Simulation summary

Fe₄As₄TeSe₃ [P1, triclinic]
functional: DFT-r2SCAN
ΔH_mix relative to FeAsTe (P21/c) and FeAsSe (P21/c): 17.51 meV atom⁻¹

Fe₂As₂TeSe [P-1, triclinic]
functional: mBEEF
remark: doubtful: it includes the strain energy of another functional's geometry
ΔH_mix relative to FeAsTe (P21/c) and FeAsSe (P21/c): 19.12 meV atom⁻¹